amorphous SiO2 with a surface concentration of 1.4 free –OH sites/nm², etch step (*O)2SiF2 + HCl(g) → (*O)SiClF2 + *OH (HCl breaking the Si-O back bond; once the site has reacted with 1 HF), 1.45 nm² slab cell, reaction at the Si with starting bonds of 1.58 and 1.58 Å to F and 1.59 and 1.61 Å to O, of which the 1.59 Å one is cleaved by RPBE//r2SCAN+rVV10 (remark: not checked against measurements; one patch of a glass that a learned potential made; one site of one small amorphous model; the surface is metastable, as it has a lower form) → reactant adsorption energy (negative if bound) 0.22 eV, E(product) − E(separated reactants) 0.93 eV, reaction energy from separated reactants to product at the most favorable site found -0.32 eV